Computed values

With RPBE, we obtain for N diffusion along the coincidence interface of Mo(110) with N-terminated wurtzite AlN(000-1) (near-coincidence 6:5 cell, rotated through 19.5°, AlN layer under 1.4% and -0.6% in-plane strain) (remark: the same calculation in r2SCAN missed its lab check; an idealized interface) a ΔE_sub of N relative to the most stable N state there of 0.08 eV and a ΔE(N_i) relative to the most stable N state there of 0.00 eV.